{"compound": "CaPt3ZnAl", "space_group": "P2/m", "method": "HSE", "bulk modulus [GPa]": 131}
{"compound": "CsY2TlTe4", "space_group": "P-6m2, No. 187", "method": "GGA-PBEsol", "bulk modulus [GPa]": 32}
{"compound": "CoZn3Te4", "space_group": "P-42m, No. 111", "method": "GGA-PBEsol", "bulk modulus [GPa]": 52}
{"compound": "Li4Ag4SeS3", "space_group": "Cm, No. 8", "method": "GGA-PBEsol", "bulk modulus [GPa]": 51}
{"compound": "ZnTi5", "space_group": "P-6m2", "method": "PET-MAD-S 1.6 (machine-learned potential)", "bulk modulus [GPa]": 94}
{"compound": "VFeO3", "space_group": "R3c, No. 161", "method": "GGA-PBEsol", "remark": "doubtful", "bulk modulus [GPa]": 220}
{"compound": "MgPbP2", "space_group": "I-42d, No. 122", "method": "r²SCAN", "bulk modulus [GPa]": 55}
{"compound": "CaAl2SnO6", "space_group": "R3", "method": "GGA-PBEsol", "bulk modulus [GPa]": 168}
{"compound": "RbLaIn2I6", "space_group": "R3, No. 146", "method": "PET-MAD-S 1.6 (machine-learned potential)", "bulk modulus [GPa]": 10}
{"compound": "CoPdB2", "space_group": "Amm2, No. 38", "method": "HSE", "bulk modulus [GPa]": 257}
{"compound": "WMo8", "space_group": "I4/mmm, No. 139", "method": "PET-MAD-S 1.6 (machine-learned potential)", "bulk modulus [GPa]": 181}
{"compound": "Ag2ZnGeS2Te2", "space_group": "Fmm2", "method": "GGA-PBEsol", "bulk modulus [GPa]": 57}